{"compound": "monoclinic InSe", "space_group": "No. 12", "system": "under biaxial strain of -1.5% in the (100) plane", "method": "optPBE-vdW", "conduction-band effective mass [m0]": 0.21, "experiment": "unstrained InSe (phase not stated): electron mass = 0.143 m_e"}
{"compound": "monoclinic Al3As4B2Sb", "space_group": "No. 8", "method": "PET-MAD-S 1.6 (machine-learned potential)", "K_0 [GPa]": 80}
{"compound": "Cu7Ag", "space_group": "Fm-3m", "system": "on the lattice of Pd7Ag", "method": "LDA", "density of states N(E) averaged over approximately E_F ± 0.2 eV [states/eV per atom]": 0.336, "elastic constant C11 [GPa]": 66.91, "elastic constant C12 [GPa]": 38.24}
{"compound": "triclinic AlGaSSeTe", "space_group": "No. 1", "method": "vdW-DF3-opt2", "calculated energy gap [eV]": 1.79}
{"compound": "Al8P5Bi3", "space_group": "Amm2", "method": "PET-OMat-S (machine-learned potential)", "remark": "without LO-TO splitting", "highest-frequency Γ mode without LO–TO splitting [cm^-1]": 402}
{"compound": "orthorhombic Ag12AuCu", "space_group": "No. 65", "system": "uniaxial strain ∥ [100]: +1%", "method": "r²SCAN", "a-axis length [Å]": 4.111, "cell parameter along the b axis [Å]": 28.42, "c lattice constant [Å]": 4.064, "density ρ [g/cm3]": 10.88, "nearest-neighbor distance averaged over all atoms [Å]": 2.857, "min. Au–1NN distance [Å]": 2.816}
{"compound": "Ni3In2Bi", "space_group": "P6/mmm", "method": "HSE06", "density of states N(E) averaged over approximately E_F ± 0.2 eV [states/eV per atom]": 0.375}
{"compound": "orthorhombic Au4CoCu3", "space_group": "No. 47", "method": "PBEsol", "net magnetization [μB per atom]": 0.20}